At the PBEsol level, Zn2PBr (I-42d) shows a volume of 23 A^3/atom.
According to r2SCAN, Y3RuGa3Ge2 (P-62m) has a computed E_gap of 0.0 eV.
According to PBEsol, Ga substituting for Sn in AgSn2 (I4/mmm) (1 in 18) (remark: doubtful: it relaxed to a cell whose proportions differ from the given one's by over 8%) has a mean density of states in a window of roughly ±0.4 eV centred on E_F of 0.395 states/eV per atom.
According to PBEsol, a (11-20)-oriented surface of CsRbZn2P2 (P-3m1) (8.1 Å film) has an ionization potential of 3.4 eV.
According to HSE06, TaVW4 (P4/mmm) has a computed E_gap of 0.0 eV.
At the PET-MAD-S 1.6 (machine-learned potential) level, AgZn2GaS4 (I-42m) shows a compression modulus of 69 GPa.
According to EAM (force field), Ta2Al (I4/mcm) has a volume of 18 A^3/atom.
At the PBEsol level, the (100) surface of CrFe3Ir4 (I4/mmm) (7.5 Å film) (remark: doubtful) shows a surface energy γ of 3.2 J/m^2.
According to HSE12, a (0 1 0)-oriented surface of Ta2Se3 (P2_1/m) (5.0 Å film) has a computed E_gap of 1.2 eV.
According to r2SCAN, a (1 1 0)-oriented surface of Co4CuGa5 (P4/mmm) (4.0 Å film) has an electron work function of 4.5 eV.
At the PBEsol level, a (0 1 0)-oriented surface of Rb2CaSn2Se4 (C2/m) (8.3 Å film) shows a surface energy γ of 0.3 J/m^2.
At the OFR2 level, BaPdP (P2_13) shows a mean density of states in a window of roughly ±0.4 eV centred on E_F of 0.437 states/eV per atom.
At the r2SCAN level, HgSb2S2Cl2 (C2/m) shows a hole eff. mass (directional harmonic avg.) of 0.480 mₑ, a G_VRH of 6.55 GPa, an E_VRH of 16.95 GPa, a Γ-point frequency of the computational cell's topmost phonon branch of 312.1 cm^-1, a Poisson's ratio (Hill) of 0.294 and a longitudinal wave velocity of the polycrystalline aggregate of 2.156 km s⁻¹.
According to r2SCAN, Na2MoF6 (P-31m) has a magnetic moment of 0.2 Bohr magnetons per atom.
According to PBEsol, a (1 1 0)-oriented surface of MgAu7Al2 (I4/mmm) (4.3 Å film) has an electron work function of 4.7 eV.
According to HSEsol, Ba2CaRuO6 (Fm-3m) (remark: not the ground state) has a magnetic moment of 0.2 Bohr magnetons per atom.